Relaxed structures from a DFT study of interstitial O near the interface of amorphous Al2O3 on amorphous InGaZnO4

They can include metastable forms and reference structures, such as a clean host or a free molecule. Learned potentials proposed many of the starting structures, and made any amorphous part.

A periodic cell (Al52Ga20In20O159Zn20, charge -2), relaxed in r2SCAN:
271
Lattice="11 0 0 0 11 0 0 0 25.6374" pbc="T T T"
O 7.6 9.514 0.122
O 0.332 9.91 0.223
Ga 8.305 3.732 0.355
In 2.574 3.972 0.51
Zn 3.551 0.503 0.746
O 5.73 7.208 0.666
Zn 7.049 0.253 0.822
In 9.435 9.129 0.943
Ga 5.737 5.327 1.116
O 8.914 5.337 1.095
In 10.92 6.171 1.071
In 3.596 7.523 1.139
O 1.443 7.683 1.105
O 5.853 3.228 1.205
O 3.881 5.387 1.306
O 9.116 2.675 1.649
O 0.355 0.954 1.747
O 3.065 2.21 1.661
O 3.25 9.803 1.682
Zn 0.027 2.905 1.753
Zn 1.368 9.495 1.954
O 0.922 4.581 2.109
O 9.831 7.609 2.26
O 8.643 10.654 2.342
O 5.73 0.243 2.365
Ga 5.661 2.078 2.572
O 6.389 5.614 2.932
Ga 10.233 0.3 3.035
Zn 8.521 5.933 2.955
O 4.219 7.657 3.169
Ga 2.711 2.06 3.46
Zn 8.746 2.877 3.54
O 0.194 9.71 3.519
In 4.144 9.846 3.601
O 7.054 2.07 3.793
O 4.491 2.651 3.901
Zn 4.91 4.675 3.911
O 0.923 6.77 3.928
Ga 1.209 4.901 3.952
O 1.256 2.955 4.105
Ga 10.442 7.933 4.095
In 7.276 10.905 4.143
O 2.791 0.411 4.214
O 9.315 4.513 4.288
O 3.075 4.995 4.426
Zn 2.831 7.062 4.448
In 5.948 7.269 4.449
O 9.914 1.407 4.452
O 8.752 7.212 4.525
O 5.942 9.345 4.524
Zn 1.415 10.221 5.003
O 2.813 8.921 5.138
Ga 5.659 2.455 5.49
O 6.076 4.252 5.489
O 8.64 10.041 5.491
Zn 0.111 2.994 5.68
O 6.498 0.907 5.935
O 0.863 4.925 5.932
In 8.247 5.115 5.938
O 4.342 6.714 5.97
O 10.738 8.378 6.03
O 6.933 6.763 6.225
In 9.705 0.539 6.422
In 2.839 4.242 6.453
O 4.106 2.424 6.61
In 8.542 8.194 6.577
Zn 0.28 6.574 6.705
O 0.782 10.866 6.75
O 9.78 2.602 7.039
In 3.704 8.368 6.976
Zn 2.684 0.988 7.059
O 1.536 2.633 7.145
Zn 5.666 5.568 7.269
O 4.123 10.457 7.319
O 9.449 6.322 7.396
O 1.714 7.664 7.682
Ga 0.647 9.228 7.689
In 6.306 10.885 7.699
O 7.434 4.397 7.758
O 7.121 8.993 7.999
O 8.414 0.482 8.106
O 4.06 4.588 8.126
In 8.087 2.575 8.479
Ga 4.392 2.73 8.539
O 6.053 1.887 8.644
O 10.085 9.114 8.722
In 0.246 3.058 8.765
Zn 8.499 5.529 8.976
O 3.249 1.235 9.108
O 4.172 8.388 9.059
O 5.933 6.169 9.219
Ga 3.8 10.286 9.217
O 1.888 9.803 9.254
O 9.435 3.829 9.622
Zn 2.186 7.748 9.645
O 10.859 1.234 9.729
In 6.263 8.179 9.684
In 9.322 10.889 9.919
O 1.715 3.905 9.971
O 5.55 10.476 9.96
Zn 1.562 0.503 10.098
Ga 4.624 5.288 10.153
O 8.315 7.033 10.246
Ga 9.955 7.912 10.171
O 4.554 3.404 10.38
O 0.476 6.979 10.465
Zn 6.069 1.381 10.576
O 8.034 1.478 10.587
O 3.172 6.42 10.71
Ga 2.88 2.975 11.149
O 9.702 9.383 11.342
In 9.239 2.817 11.617
In 1.26 5.343 11.561
O 2.17 1.377 11.693
O 3.352 9.319 11.802
O 5.42 5.899 11.925
Zn 7.5 6.203 11.921
Ga 4.214 7.467 11.942
O 5.883 8.464 11.947
O 10.978 3.697 12.16
Zn 5.029 10.327 12.191
O 5.198 1.241 12.273
O 8.149 4.475 12.388
O 2.845 4.207 12.502
O 10.146 1.137 12.831
Ga 0.976 1.28 13.072
Ga 9.786 8.892 13.108
O 8.296 7.696 13.222
Zn 4.386 4.866 13.346
Ga 2.3 9.107 13.317
O 0.559 8.257 13.435
O 3.277 7.327 13.498
Ga 5.929 2.024 13.718
O 0.649 5.567 13.668
Ga 6.69 8.428 13.737
O 7.776 2.165 13.859
Al 0.033 3.964 13.904
O 1.544 10.749 13.925
O 5.884 3.842 14.018
O 6.285 10.181 14.042
Al 7.786 4.023 14.05
O 1.037 2.59 14.348
O 9.505 9.9 14.6
Al 0.686 6.954 14.652
In 9.317 1.034 14.798
O 9.507 3.836 14.835
O 7.496 5.54 15.037
O 3.123 9.208 15.103
O 5.757 7.583 15.206
O 4.15 5.673 15.332
Al 3.68 7.486 15.309
O 5.331 1.421 15.404
O 10.238 7.205 15.611
Al 6.215 10.899 15.648
Al 1.966 10.42 15.658
Al 5.85 5.64 15.799
O 2.008 6.757 15.758
O 3.095 3.381 15.864
Al 8.674 6.456 16.036
Al 1.423 2.515 16.109
Al 2.512 5.04 16.111
Al 9.853 8.944 16.059
O 7.851 0.261 16.238
O 2.261 0.983 16.319
O 10.558 1.857 16.443
Al 4.613 2.727 16.436
O 0.726 4.251 16.366
O 8.215 8.204 16.367
O 0.487 9.645 16.387
Al 9.87 3.562 16.668
O 5.764 4.066 16.779
O 5.558 9.729 16.784
Al 6.529 8.185 16.917
O 8.094 2.774 17.222
O 8.943 5.117 17.195
O 3.999 7.659 17.294
O 6.657 6.36 17.357
Al 7.304 4.288 17.616
O 2.755 10.145 17.708
Al 7.92 1.123 17.777
O 2.62 5.21 17.883
Al 4.226 9.303 17.851
O 4.312 1.907 17.955
O 1.56 2.53 18.106
Al 1.007 9.561 18.099
Al 2.65 1.027 18.168
Al 2.781 6.876 18.344
O 10.306 3.471 18.518
Al 1.152 4.308 18.503
O 1.403 7.926 18.569
O 10.21 9.07 18.58
O 6.506 0.513 18.655
Al 10.909 1.776 18.691
O 6.767 8.479 18.704
O 9.347 0.79 18.761
O 0.118 5.735 18.844
O 0.887 0.178 18.853
Al 7.219 6.761 19.134
Al 9.475 5.017 19.212
O 7.479 4.709 19.327
O 8.953 6.807 19.341
Al 10.711 7.411 19.274
Al 5.138 1.485 19.494
O 4.582 9.33 19.636
Al 9.509 10.285 19.673
Al 6.409 9.945 19.794
O 3.353 0.86 19.916
O 3.487 6.746 19.964
O 1.858 4.255 20.309
O 5.972 6.367 20.344
O 0.458 1.89 20.477
O 6.009 2.777 20.47
O 8.017 10.168 20.519
Al 1.01 0.182 20.739
Al 6.174 4.603 20.79
Al 4.877 7.746 20.755
O 2.09 9.734 20.847
O 5.591 0.327 20.891
O 9.794 4.677 20.935
Al 2.96 5.45 21.033
O 0.134 7.445 21
Al 3.785 10.44 20.981
O 10.473 10.361 21.102
Al 1.321 3.008 21.454
O 6.241 8.755 21.453
O 4.39 4.553 21.621
Al 6.614 1.641 21.847
Al 0.089 5.748 21.809
Al 1.692 8.156 21.773
O 3.653 8.264 22.011
O 1.862 6.267 22.155
Al 7.606 9.617 22.151
O 8.281 2.328 22.27
O 7.204 4.838 22.305
Al 8.897 4.191 22.399
O 1.041 0.455 22.55
O 2.711 2.46 22.489
O 0.456 3.961 22.636
O 3.899 10.939 22.786
Al 4.159 3.37 22.929
Al 10.645 10.24 22.891
O 6.996 0.099 23.02
O 9.084 9.073 22.98
O 5.624 2.393 23.147
O 9.78 5.917 23.053
Al 2.501 0.867 23.329
O 0.822 8.864 23.259
O 5.056 6.433 23.574
Al 4.18 7.905 23.64
Al 6.601 5.739 23.721
Al 9.299 7.447 23.723
Al 5.372 10.839 23.8
Al 8.726 1.727 23.901
O 10.022 0.529 24.198
O 9.336 3.536 24.214
O 7.606 7.15 24.19
O 5.392 9.117 24.239
Al 0.127 3.905 24.338
O 4.061 3.474 24.692
O 2.884 8.061 24.775
O 2.184 0.558 24.989
Al 1.105 8.398 25.003
Al 5.716 2.643 25.058
O 6.691 4.596 25.109
O 10.337 7.667 25.126
O 7.523 1.955 25.212
O 1.018 5.159 25.154
Al 6.587 8.222 25.195
O 5.204 0.817 25.277
O 0.605 2.581 25.382
Al 0.481 0.751 25.544

A periodic cell (Al52Ga20In20O159Zn20, charge -1, net moment 1 μB), relaxed in r2SCAN:
271
Lattice="11 0 0 0 11 0 0 0 25.6374" pbc="T T T"
O 7.58 9.52 0.147
O 0.349 9.926 0.225
Ga 8.297 3.738 0.326
In 2.565 3.945 0.512
Zn 3.556 0.505 0.734
O 5.74 7.186 0.669
Zn 6.99 0.257 0.798
In 9.438 9.187 0.913
Ga 5.686 5.288 1.104
O 8.955 5.336 1.071
In 10.957 6.174 1.096
In 3.616 7.533 1.109
O 1.465 7.691 1.093
O 5.835 3.212 1.193
O 3.839 5.395 1.285
O 0.345 0.978 1.745
O 3.076 2.19 1.676
O 9.072 2.701 1.663
Zn 10.982 2.911 1.696
O 3.263 9.813 1.679
Zn 1.383 9.497 1.942
O 0.92 4.529 2.135
O 9.911 7.685 2.221
O 5.74 0.267 2.376
O 8.679 10.658 2.393
Ga 5.694 2.103 2.595
O 6.346 5.525 2.908
Zn 8.408 5.71 2.898
Ga 10.275 0.302 3.065
O 4.29 7.676 3.137
Ga 2.762 2.026 3.474
O 0.247 9.726 3.528
Zn 8.773 2.86 3.565
In 4.174 9.857 3.584
O 7.076 2.07 3.832
O 0.926 6.737 3.828
O 4.52 2.68 3.927
Zn 4.946 4.71 4.029
Ga 1.252 4.89 3.965
O 8.444 7.379 3.974
Ga 10.446 7.928 4.01
O 1.414 2.982 4.225
In 7.312 10.897 4.167
O 2.826 0.391 4.269
O 9.292 4.538 4.312
Zn 2.841 7.086 4.322
In 6.109 7.339 4.337
O 9.987 1.435 4.488
O 3.116 5.11 4.524
O 5.938 9.399 4.561
Zn 1.448 10.163 5.027
O 2.842 8.853 5.124
Ga 5.674 2.434 5.519
O 6.135 4.224 5.579
O 8.662 10.045 5.556
Zn 0.107 2.945 5.672
O 10.59 8.164 5.847
O 0.839 4.9 5.932
O 7.374 6.775 5.922
O 6.547 0.913 5.979
O 4.719 6.777 6.011
In 8.352 4.913 6.101
In 9.686 0.565 6.477
In 2.783 4.146 6.45
O 4.096 2.387 6.614
Zn 0.3 6.556 6.727
O 0.747 10.784 6.745
In 8.655 8.241 6.773
In 3.786 8.329 6.938
Zn 2.706 0.951 7.036
O 9.674 2.679 7.013
O 1.477 2.556 7.164
Zn 5.672 5.514 7.266
O 4.105 10.424 7.315
O 9.515 6.234 7.511
O 1.704 7.713 7.636
In 6.302 10.858 7.711
O 7.393 4.411 7.887
Ga 0.738 9.307 7.877
O 7.053 8.925 7.975
O 4.015 4.56 8.1
O 8.406 0.457 8.172
In 8.051 2.554 8.566
Ga 4.371 2.719 8.557
O 10.053 9.046 8.649
O 6.028 1.87 8.669
In 0.218 3.068 8.783
O 3.255 1.196 9.096
Zn 8.531 5.501 9.08
O 4.131 8.364 9.054
O 5.884 6.181 9.191
Ga 3.799 10.255 9.223
O 1.875 9.793 9.341
O 10.873 1.16 9.58
Zn 2.202 7.656 9.61
O 9.434 3.791 9.687
In 6.232 8.174 9.714
O 5.57 10.436 9.921
O 1.676 3.896 10.004
In 9.307 10.924 10.011
Zn 1.583 0.558 10.089
Ga 4.621 5.288 10.171
Ga 9.946 7.887 10.158
O 8.288 7.049 10.263
O 4.52 3.411 10.387
O 0.464 6.945 10.424
Zn 6.044 1.328 10.588
O 8.011 1.503 10.627
O 3.159 6.394 10.73
Ga 2.863 3.003 11.195
O 9.725 9.366 11.318
In 1.191 5.32 11.597
O 2.169 1.387 11.691
In 9.205 2.832 11.72
O 3.362 9.321 11.803
O 5.413 5.902 11.925
Ga 4.201 7.465 11.948
Zn 7.487 6.244 11.961
O 5.877 8.463 11.964
O 5.168 1.231 12.274
O 10.972 3.653 12.268
Zn 5.001 10.319 12.285
O 8.127 4.516 12.4
O 2.816 4.223 12.548
O 10.113 1.051 12.766
Ga 0.938 1.252 13.034
Ga 9.788 8.922 13.111
O 8.295 7.731 13.226
Ga 2.292 9.102 13.31
Zn 4.375 4.882 13.365
O 0.546 8.27 13.423
O 3.263 7.33 13.498
O 0.578 5.604 13.644
Ga 5.918 2.029 13.704
O 7.772 2.166 13.784
Ga 6.687 8.437 13.758
O 1.542 10.739 13.903
O 5.875 3.844 14.021
O 6.259 10.19 14.048
Al 0.08 3.976 14.054
Al 7.764 4.038 14.055
O 1.002 2.49 14.345
Al 0.66 6.974 14.649
O 9.499 9.923 14.606
In 9.315 1.059 14.783
O 9.454 3.775 14.84
O 7.488 5.559 15.037
O 3.127 9.217 15.096
O 5.749 7.591 15.213
O 4.139 5.682 15.331
Al 3.663 7.493 15.311
O 5.329 1.438 15.395
O 10.225 7.228 15.623
Al 1.964 10.429 15.638
O 1.992 6.767 15.743
Al 6.201 10.914 15.657
O 3.09 3.387 15.84
Al 5.84 5.662 15.805
Al 8.658 6.481 16.046
Al 1.43 2.507 16.085
O 0.685 4.255 16.085
Al 2.475 5.04 16.076
Al 9.847 8.967 16.071
O 7.84 0.296 16.222
O 2.268 0.982 16.316
Al 4.609 2.747 16.426
O 8.201 8.233 16.363
O 0.49 9.657 16.375
O 10.553 1.858 16.483
Al 9.842 3.564 16.661
O 5.759 4.086 16.778
O 5.549 9.738 16.787
Al 6.523 8.2 16.924
O 8.09 2.796 17.238
O 8.947 5.133 17.19
O 3.983 7.654 17.291
O 6.665 6.372 17.358
Al 7.298 4.313 17.618
O 2.754 10.152 17.711
Al 7.911 1.139 17.774
Al 4.215 9.3 17.849
O 4.31 1.927 17.945
O 2.542 5.202 17.852
O 1.561 2.573 18.062
Al 1.01 9.575 18.085
Al 2.651 1.041 18.154
Al 2.755 6.866 18.331
O 10.336 3.506 18.492
O 6.499 0.523 18.649
Al 10.901 1.782 18.628
Al 1.173 4.298 18.636
O 1.394 7.938 18.564
O 10.207 9.089 18.564
O 6.758 8.487 18.708
O 0.889 0.202 18.826
O 9.337 0.805 18.755
O 0.136 5.741 18.887
Al 7.221 6.773 19.14
Al 9.476 5.035 19.207
O 7.485 4.729 19.328
O 8.959 6.824 19.327
Al 10.712 7.431 19.275
Al 5.135 1.503 19.485
O 4.574 9.337 19.634
Al 9.501 10.3 19.663
Al 6.402 9.957 19.792
O 3.348 0.881 19.905
O 3.482 6.729 19.944
O 1.892 4.24 20.346
O 5.971 6.377 20.346
O 0.465 1.917 20.437
O 6.009 2.792 20.465
O 8.012 10.173 20.513
Al 1.005 0.206 20.716
Al 4.87 7.755 20.738
Al 6.176 4.614 20.795
O 2.087 9.755 20.843
O 5.584 0.341 20.883
O 9.791 4.689 20.932
O 0.123 7.47 21.005
Al 3.781 10.461 20.963
Al 2.972 5.466 21.059
O 10.472 10.38 21.087
Al 1.317 2.988 21.479
O 6.23 8.767 21.451
O 4.4 4.566 21.638
Al 6.613 1.649 21.837
Al 0.079 5.766 21.805
Al 1.687 8.174 21.769
O 3.643 8.245 21.998
Al 7.606 9.617 22.143
O 1.847 6.276 22.153
O 8.282 2.331 22.263
O 7.209 4.844 22.307
Al 8.898 4.189 22.394
O 1.032 0.493 22.53
O 2.719 2.462 22.497
O 0.444 3.96 22.636
O 3.896 10.93 22.775
Al 4.164 3.374 22.934
Al 10.643 10.255 22.875
O 7 0.102 23.012
O 9.086 9.078 22.976
O 5.626 2.392 23.145
O 9.786 5.92 23.062
Al 2.502 0.865 23.319
O 0.827 8.892 23.254
O 5.059 6.433 23.589
Al 4.184 7.906 23.626
Al 6.606 5.744 23.725
Al 9.306 7.454 23.729
Al 5.373 10.829 23.781
Al 8.718 1.718 23.891
O 10.021 0.527 24.198
O 9.329 3.535 24.214
O 7.613 7.154 24.195
O 5.398 9.112 24.236
Al 0.116 3.922 24.336
O 4.062 3.465 24.698
O 2.888 8.079 24.759
O 2.187 0.57 24.981
Al 1.109 8.41 24.993
Al 5.714 2.629 25.05
O 6.693 4.593 25.111
O 10.344 7.684 25.131
O 7.52 1.951 25.206
O 1.015 5.157 25.171
Al 6.587 8.213 25.2
O 5.207 0.802 25.265
O 0.599 2.587 25.372
Al 0.486 0.758 25.536

A periodic cell (Al52Ga20In20O159Zn20, charge -1, net moment 1 μB), relaxed in r2SCAN:
271
Lattice="11 0 0 0 11 0 0 0 25.6374" pbc="T T T"
O 7.591 9.558 0.089
Ga 8.294 3.75 0.297
O 0.234 9.916 0.276
In 2.565 3.934 0.5
O 5.672 7.178 0.624
Zn 6.94 0.264 0.675
Zn 3.532 0.536 0.685
O 9.02 5.315 1.013
Ga 5.657 5.271 1.087
In 10.988 6.131 1.141
In 3.556 7.529 1.1
O 1.402 7.72 1.138
O 5.801 3.187 1.151
In 9.224 8.938 1.211
O 3.807 5.397 1.291
O 3.074 2.2 1.65
O 9.058 2.665 1.607
O 3.313 9.829 1.619
Zn 10.967 2.909 1.665
O 0.395 0.989 1.765
Zn 1.426 9.643 1.846
O 0.94 4.488 2.194
O 5.825 0.274 2.338
O 7.565 7.792 2.342
O 8.79 10.592 2.506
Ga 5.796 2.108 2.575
O 9.924 7.458 2.604
O 6.356 5.422 2.845
Zn 8.413 5.896 2.815
Ga 10.366 0.3 3.105
O 4.352 7.729 3.077
Ga 2.855 2.038 3.451
Zn 8.825 2.922 3.509
O 0.434 9.757 3.545
In 4.264 9.893 3.506
O 7.159 2.073 3.821
O 1.262 6.744 3.815
O 4.612 2.662 3.911
Zn 5.038 4.702 4.034
Ga 1.394 4.889 3.982
In 6.212 7.443 4.097
Ga 10.924 7.969 4.053
O 2.932 0.392 4.201
O 9.292 4.625 4.191
In 7.379 10.91 4.157
O 1.615 3.006 4.344
Zn 3.098 7.073 4.413
O 10.089 1.484 4.495
O 3.249 5.113 4.609
O 5.961 9.475 4.61
Zn 1.638 10.221 5.063
O 7.915 6.942 5.157
O 2.987 8.862 5.155
Ga 5.745 2.418 5.512
O 8.78 10.054 5.509
O 6.198 4.219 5.574
Zn 0.146 2.943 5.66
O 10.727 8.149 5.846
O 0.856 4.891 5.91
O 6.704 0.959 6.006
In 8.302 5.026 5.954
O 5.052 6.83 5.987
In 2.808 4.047 6.421
In 9.772 0.553 6.486
O 4.173 2.335 6.613
In 8.709 8.248 6.648
Zn 0.335 6.516 6.777
O 0.842 10.769 6.751
In 4.015 8.338 6.907
Zn 2.762 0.932 7.103
O 9.763 2.629 7.05
O 1.521 2.52 7.186
Zn 5.663 5.423 7.297
O 4.201 10.432 7.325
O 9.465 6.301 7.433
O 1.791 7.663 7.615
In 6.385 10.84 7.689
O 7.463 4.446 7.793
O 7.055 8.834 7.838
Ga 0.829 9.26 7.848
O 4.033 4.529 8.06
O 8.466 0.423 8.172
In 8.098 2.566 8.504
Ga 4.431 2.713 8.563
O 10.137 9.044 8.623
O 6.095 1.886 8.674
In 0.254 3.044 8.796
Zn 8.557 5.517 9.029
O 4.225 8.335 9.034
O 3.336 1.175 9.127
O 5.941 6.13 9.212
Ga 3.886 10.225 9.222
O 1.967 9.763 9.319
O 10.955 1.142 9.606
Zn 2.275 7.601 9.552
O 9.452 3.808 9.658
In 6.322 8.149 9.674
O 5.692 10.401 9.859
O 1.702 3.902 10.002
In 9.372 10.932 10.014
Zn 1.659 0.504 10.109
Ga 10.002 7.896 10.127
Ga 4.689 5.288 10.248
O 8.33 7.063 10.238
O 4.546 3.42 10.387
O 0.503 6.924 10.386
Zn 6.122 1.284 10.574
O 8.07 1.508 10.602
O 3.212 6.403 10.735
Ga 2.887 3.005 11.186
O 9.765 9.358 11.304
In 1.21 5.322 11.594
O 2.193 1.394 11.699
In 9.216 2.848 11.706
O 3.396 9.347 11.806
Ga 4.235 7.492 11.948
O 5.449 5.915 11.962
Zn 7.533 6.262 11.959
O 5.909 8.471 11.958
O 5.213 1.221 12.245
O 10.982 3.66 12.261
Zn 5.028 10.319 12.336
O 8.136 4.522 12.393
O 2.836 4.231 12.536
O 10.121 1.055 12.759
Ga 0.944 1.262 13.028
Ga 9.804 8.93 13.102
O 8.312 7.736 13.218
Ga 2.305 9.112 13.304
Zn 4.374 4.897 13.385
O 0.558 8.275 13.415
O 3.279 7.345 13.489
O 0.584 5.609 13.638
Ga 5.927 2.032 13.69
O 7.779 2.171 13.776
Ga 6.7 8.43 13.761
O 1.544 10.744 13.896
O 5.877 3.841 14.01
Al 7.762 4.046 14.048
Al 0.074 3.985 14.051
O 6.261 10.184 14.054
O 0.996 2.499 14.341
Al 0.656 6.981 14.644
O 9.493 9.925 14.597
In 9.315 1.06 14.776
O 9.448 3.792 14.836
O 7.478 5.57 15.028
O 3.125 9.225 15.094
O 5.744 7.598 15.212
O 4.135 5.688 15.33
Al 3.66 7.5 15.309
O 5.32 1.441 15.378
O 10.217 7.233 15.615
Al 1.956 10.433 15.636
O 1.989 6.773 15.732
Al 6.191 10.919 15.659
O 3.079 3.395 15.836
Al 5.835 5.672 15.809
Al 8.652 6.484 16.041
Al 1.415 2.515 16.085
O 0.675 4.263 16.086
Al 2.464 5.046 16.077
Al 9.836 8.972 16.069
O 7.831 0.299 16.218
O 2.251 0.989 16.311
Al 4.599 2.75 16.414
O 8.19 8.236 16.356
O 0.478 9.663 16.367
O 10.537 1.866 16.475
Al 9.826 3.569 16.66
O 5.75 4.089 16.77
O 5.533 9.742 16.785
Al 6.513 8.207 16.924
O 8.076 2.798 17.236
O 8.929 5.137 17.187
O 3.968 7.657 17.29
O 6.649 6.378 17.358
Al 7.284 4.314 17.62
O 2.736 10.155 17.701
Al 7.895 1.141 17.771
Al 4.198 9.303 17.847
O 4.293 1.928 17.93
O 2.525 5.21 17.852
Al 2.632 1.046 18.149
O 1.54 2.578 18.061
Al 0.992 9.581 18.081
Al 2.739 6.874 18.334
O 10.315 3.51 18.497
O 10.185 9.093 18.55
O 6.48 0.525 18.641
Al 10.881 1.785 18.636
Al 1.153 4.305 18.633
O 1.373 7.942 18.553
O 6.739 8.493 18.706
O 0.87 0.205 18.826
O 9.319 0.805 18.754
O 0.113 5.746 18.881
Al 7.198 6.779 19.143
Al 9.455 5.044 19.216
O 7.467 4.736 19.33
O 8.938 6.832 19.324
Al 10.694 7.435 19.272
Al 5.113 1.506 19.472
O 4.545 9.336 19.634
Al 9.47 10.294 19.657
Al 6.373 9.957 19.794
O 3.328 0.884 19.89
O 3.452 6.737 19.95
O 1.865 4.244 20.341
O 5.941 6.382 20.342
O 0.436 1.917 20.443
O 5.983 2.797 20.448
O 7.984 10.166 20.511
Al 0.965 0.2 20.72
Al 6.143 4.619 20.792
Al 4.835 7.755 20.755
O 2.054 9.753 20.846
O 5.556 0.344 20.872
O 9.761 4.714 20.949
O 0.104 7.477 21
Al 3.745 10.466 20.952
Al 2.936 5.473 21.061
O 10.435 10.37 21.083
Al 1.285 3 21.477
O 6.195 8.77 21.454
O 4.365 4.564 21.622
Al 6.585 1.65 21.82
Al 0.044 5.79 21.83
Al 1.65 8.178 21.79
O 3.603 8.248 22.014
Al 7.581 9.608 22.144
O 8.25 2.336 22.238
O 1.818 6.282 22.162
O 7.174 4.859 22.307
Al 8.857 4.196 22.395
O 0.996 0.469 22.527
O 2.679 2.455 22.496
O 0.43 3.979 22.639
O 3.854 10.935 22.759
Al 4.129 3.37 22.913
Al 10.59 10.246 22.88
O 6.963 0.098 22.996
O 9.052 9.069 22.981
O 5.598 2.402 23.117
O 9.774 5.956 23.098
Al 2.455 0.856 23.318
O 0.744 8.862 23.287
O 5 6.422 23.575
Al 4.122 7.896 23.65
Al 6.561 5.763 23.724
Al 5.334 10.814 23.748
Al 9.265 7.472 23.797
Al 8.696 1.721 23.862
O 9.991 0.538 24.166
O 9.303 3.537 24.181
O 7.558 7.171 24.202
O 5.34 9.11 24.245
Al 0.09 3.921 24.336
O 4.041 3.47 24.676
O 2.804 8.069 24.77
O 2.122 0.541 24.976
Al 5.693 2.632 25.015
Al 1.007 8.433 25.047
O 6.677 4.605 25.104
O 5.172 0.807 25.219
O 7.491 1.958 25.163
O 1.012 5.131 25.194
Al 6.556 8.248 25.217
O 10.237 7.673 25.269
O 0.548 2.568 25.362
Al 0.411 0.727 25.535
